DFT results

3C-SiC:NV⁻ (side C, strain ε = (+2%, +2%, 0%)) by PBE (216 sites) -> zero-field splitting parameter D 718.4 MHz, rhombic zero-field splitting parameter E 222 MHz, ¹³C Fermi contact term at C1 47.6 MHz
(2/3 ML H + 1/3 ML Br)/Si(111) under an applied strain of +0.8% by LDA (remark: counted from the hydrogen-terminated face) -> change in surface stress (Δf) 0.115 N/m